Compound; System; Functional; Minimum Cl-Zr distance between adsorbate Cl and surface Zr [angstrom]; Minimum Nb-O distance between adsorbate Nb and surface O [angstrom]; Largest Nb-Cl bond length change upon adsorption [angstrom]
NbCl5 adsorbate on a bare m-ZrO2(-111) slab; coverage 0.75 per nm², intact; r2SCAN+rVV10; 2.72; 1.86; 0.220